Computed values

Pt3SnZrSe10 (No. 156), (0001) biaxial strain, ε = -0.8% / rVV10 / atomic volume: 24 Å^3/atom